Calculated properties

wurtzite AlN [P63mc], Be on Al's site next to Zn on Al's site, charge +1, spin 3/2, about Cs symmetry, nucleus: N with 3 Al at 1.89 Å, with the most spin; DD-PBE0 on HSE06 geometries (remark: a lower, rearranged state exists; a state with opposed spins is lower; the ground state is unsure); isotropic ¹⁴N hfcc 7.32 MHz; dipolar hyperfine coupling T of ¹⁴N (A∥ = A_iso + 2T) 11.8 MHz; e²Qq/h (¹⁴N) 5.72 MHz; Voronoi spin population of the atom 0.773 electrons